Computed values

The reaction Si-H + NH3 → Si-NH2 + H2 of one molecule with one Si-H bond in hydrogenated amorphous silicon carbide (SiC:H) with 42% H (modelled as Si40C44H60) (at one 1.49 Å bond picked for a low transition state, with the attacked Si bonded to 1 H and 3 C, and the leaving H to 1 Si, before the molecule comes) was studied in r2SCAN+rVV10 (remark: the glass is a bond-switching model), where its Bader charge on the attacked Si atom equals 2.72 e and its atoms-in-molecules (AIM) net charge of the leaving hydrogen equals -0.67 e.
Within r2SCAN+rVV10, the reaction Si-O + H2O → Si-OH + H-O of one molecule with one Si-O bond in methylated silica glass (SiCOH) with equal numbers of methyl groups and Si atoms (simulation cell Si22C22O33H66) (final state, one site selected for a low TS, site geometry: d(Si–O) = 1.62 Å, ∠Si–O–Si = 152°, neighbors: 3 O + 1 C (attacked Si), 2 Si (leaving O)) (remark: the glass is a bond-switching model) is found to have a Bader charge on the attacked Si atom of 3.14 e, an atoms-in-molecules (AIM) net charge of the leaving oxygen of -1.50 e, a net Bader charge on the reacting molecule's O of -1.49 e and a Bader charge of the transferred hydrogen of 0.66 e.
Within r2SCAN+rVV10, the reaction Si-H + H2 → Si-H + H2 of one molecule with one Si-H bond in amorphous Si44N62H26 (a model of SiN:H at 20 at.% H concentration) (at one 1.47 Å bond picked as typical, with the attacked Si bonded to 1 H and 3 N, and the leaving H to 1 Si, in the product) (remark: the glass is a bond-switching model) is found to have a Bader charge on the attacked Si atom of 2.97 e and a Bader charge q of the attacking H from the incoming molecule of -0.68 e.
Within r2SCAN+rVV10, the reaction Si-CH3 + NH3 → Si-NH2 + CH4 of one molecule with one Si-CH3 bond in non-crystalline SiCN hydrogenated to 39 at.% H (cell formula Si36N22C28H54) (once the molecule has reacted with one 1.87 Å bond taken as typical, where the attacked silicon was bonded to 2 N and 2 C and the departing carbon to 3 H and 1 Si, making angles of 110°, 111° and 113° with the bond) (remark: the glass is a bond-switching model) is found to have a Bader charge on the attacked Si atom of 3.02 e and a net Bader charge on the reacting molecule's N of -1.61 e.
The reaction Si-N + HF → Si-F + H-N of one molecule with one Si-N bond in non-crystalline SiCN hydrogenated to 21 at.% H (cell formula Si46N32C26H28) (at one 1.73 Å bond picked as typical, with the attacked Si bonded to 2 N and 2 C, and the leaving N to 3 Si at angles of 121° and 122° to the bond, with the molecule beside it, before it reacts) was studied in r2SCAN+rVV10 (remark: the glass is a bond-switching model), where its Bader charge on the attacked Si atom equals 2.95 e, its atoms-in-molecules (AIM) net charge of the leaving nitrogen equals -2.30 e, its net Bader charge on the reacting molecule's F equals -0.80 e and its Bader charge of the transferred hydrogen equals 0.66 e.
The reaction Si-O + NH3 → Si-NH2 + H-O of one molecule with one Si-O bond in amorphous SiO2 structure of typical density obtained via bond-switching moves (in the activated complex for reaction at Si in 4-fold O coordination, cleaving a typical 1.62 Å bond to O that links 2 Si at an angle of 157°) was studied in r2SCAN+rVV10 (remark: the glass is a bond-switching model), where its Bader charge on the attacked Si atom equals 3.23 e, its atoms-in-molecules (AIM) net charge of the leaving oxygen equals -1.53 e, its net Bader charge on the reacting molecule's N equals -1.56 e and its Bader charge of the transferred hydrogen equals 0.57 e.
Within r2SCAN+rVV10, the reaction Si-CH3 + H2 → Si-H + CH4 of one molecule with one Si-CH3 bond in amorphous porous organosilicate (SiCOH) with a 2:3 molar ratio of methyl groups to silicon (Si27C18O45H54 structural model) (before reaction, with the molecule sitting by one 1.84 Å bond taken as typical, where the attacked silicon bonds to 3 O and 1 C and the departing carbon to 3 H and 1 Si, making angles of 111°, 111° and 111° with the bond) (remark: the glass is a bond-switching model) is found to have a Bader charge on the attacked Si atom of 3.15 e, an atoms-in-molecules (AIM) net charge of the leaving carbon of -0.74 e, a Bader charge q of the attacking H from the incoming molecule of -0.01 e and a Bader charge of the transferred hydrogen of 0.01 e.
Within r2SCAN+rVV10, the reaction Si-O + NH3 → Si-NH2 + H-O of one molecule with one Si-O bond in BPSG dielectric containing three boron and two phosphorus atoms per 14 silicon atoms (represented by Si28B6P4O75) (at one 1.65 Å bond picked for a low product, with the attacked Si bonded to 4 O, and the leaving O to 1 P and 1 Si at an angle of 137° to the bond, at the transition state) (remark: the glass is a bond-switching model) is found to have a Bader charge on the attacked Si atom of 3.24 e, an atoms-in-molecules (AIM) net charge of the leaving oxygen of -1.52 e, a net Bader charge on the reacting molecule's N of -1.53 e and a Bader charge of the transferred hydrogen of 0.55 e.
Within r2SCAN+rVV10, the reaction Si-N + HF → Si-F + H-N of one molecule with one Si-N bond in amorphous hydrogenated silicon-rich nitride (SiN:H) with 13 atomic percent hydrogen (simulation cell Si52N56H16) (at one 1.79 Å bond picked for a low product, with the attacked Si bonded to 3 N and 1 Si, and the leaving N to 3 Si at angles of 111° and 128° to the bond, in the product) (remark: the glass is a bond-switching model) is found to have a Bader charge on the attacked Si atom of 2.16 e, an atoms-in-molecules (AIM) net charge of the leaving nitrogen of -1.96 e, a net Bader charge on the reacting molecule's F of -0.89 e and a Bader charge of the transferred hydrogen of 0.45 e.
Within r2SCAN+rVV10, the reaction Si-O + H2O → Si-OH + H-O of one molecule with one Si-O bond in glassy MgSiO3 (in the activated complex for reaction at Si in 4-fold O coordination, cleaving a typical 1.62 Å bond to O that links 2 Si at an angle of 122°) (remark: a learned potential made the glass; other bonds change too; the highest of 2 saddles; the attacked bond doesn't fully break) is found to have a Bader charge on the attacked Si atom of 3.22 e, an atoms-in-molecules (AIM) net charge of the leaving oxygen of -1.57 e, a net Bader charge on the reacting molecule's O of -1.40 e and a Bader charge of the transferred hydrogen of 0.69 e.
The reaction Si-O + NH3 → Si-NH2 + H-O of one molecule with one Si-O bond in hybrid organosilica glass (SiCOH) with CH2 substituted for one in four bridging oxygens (simulation cell Si32C16O48H32) (molecule-free starting geometry, one bond chosen for a low-lying saddle point: length 1.62 Å, target Si attached to 4 O, departing O attached to 2 Si at 162° relative to the bond) was studied in r2SCAN+rVV10 (remark: the glass is a bond-switching model), where its Bader charge on the attacked Si atom equals 3.28 e and its atoms-in-molecules (AIM) net charge of the leaving oxygen equals -1.64 e.
The reaction Si-N + HF → Si-F + H-N of one molecule with one Si-N bond in amorphous SiOCN with 11 at.% H (Si40O40N18C10H14 model) (at one 1.77 Å bond picked as typical, with the attacked Si bonded to 1 O, 2 N and 1 C, and the leaving N to 3 Si at angles of 107° and 122° to the bond, before the molecule comes) was studied in r2SCAN+rVV10 (remark: the glass is a bond-switching model), where its Bader charge on the attacked Si atom equals 3.03 e and its atoms-in-molecules (AIM) net charge of the leaving nitrogen equals -2.31 e.
Within r2SCAN+rVV10, the reaction Si-N + NH3 → Si-NH2 + H-N of one molecule with one Si-N bond in glassy Si2N2O (at one 1.69 Å bond picked as typical, with the attacked Si bonded to 1 O and 3 N, and the leaving N to 3 Si at angles of 90° and 156° to the bond, at the transition state) (remark: a learned potential made the glass; the attacked bond doesn't fully break; a higher saddle may lie on the way) is found to have a Bader charge on the attacked Si atom of 3.13 e, an atoms-in-molecules (AIM) net charge of the leaving nitrogen of -2.14 e, a net Bader charge on the reacting molecule's N of -1.57 e and a Bader charge of the transferred hydrogen of 0.50 e.
The reaction Si-OH + H2O → Si-OH + H2O of one molecule with one Si-OH bond in Si36O75H6 model of amorphous SiO2 with a 1:6 OH-to-Si ratio (at one 1.61 Å bond picked for a low transition state, with the attacked Si bonded to 4 O, and the leaving O to 1 H and 1 Si at an angle of 120° to the bond, with the molecule beside it, before it reacts) was studied in r2SCAN+rVV10 (remark: the glass is a bond-switching model), where its Bader charge on the attacked Si atom equals 3.26 e, its atoms-in-molecules (AIM) net charge of the leaving oxygen equals -1.50 e, its net Bader charge on the reacting molecule's O equals -1.26 e and its Bader charge of the transferred hydrogen equals 0.66 e.
Within r2SCAN+rVV10, the reaction Si-O + HF → Si-F + H-O of one molecule with one Si-O bond in OSG (SiCOH) with one methyl group per three Si atoms (modeled as Si30C10O55H30) (at one 1.64 Å bond picked for a low transition state, with the attacked Si bonded to 3 O and 1 C, and the leaving O to 2 Si at an angle of 124° to the bond, before the molecule comes) (remark: the glass is a bond-switching model) is found to have a Bader charge on the attacked Si atom of 3.15 e and an atoms-in-molecules (AIM) net charge of the leaving oxygen of -1.63 e.
The reaction Si-N + HF → Si-F + H-N of one molecule with one Si-N bond in glassy Si4O5N2 (at one 1.73 Å bond picked as typical, with the attacked Si bonded to 2 O and 2 N, and the leaving N to 3 Si at angles of 107° and 129° to the bond, at the transition state) was studied in r2SCAN+rVV10 (remark: a learned potential made the glass; the attacked bond doesn't fully break), where its Bader charge on the attacked Si atom equals 3.19 e, its atoms-in-molecules (AIM) net charge of the leaving nitrogen equals -2.19 e, its net Bader charge on the reacting molecule's F equals -0.78 e and its Bader charge of the transferred hydrogen equals 0.58 e.
The reaction Si-F + HCl → Si-Cl + HF of one molecule with one Si-F bond in FSG (SiOF) with 7 at.% F (modeled as Si36F8O68) (at one 1.58 Å bond picked for a low transition state, with the attacked Si bonded to F at 1.58, O at 1.60, O at 1.61 and O at 1.61 Å, and the leaving F to 1 Si, at the transition state) was studied in r2SCAN+rVV10 (remark: the glass is a bond-switching model), where its Bader charge on the attacked Si atom equals 3.21 e, its atoms-in-molecules (AIM) net charge of the leaving fluorine equals -0.79 e, its net Bader charge on the reacting molecule's Cl equals -0.59 e and its Bader charge of the transferred hydrogen equals 0.58 e.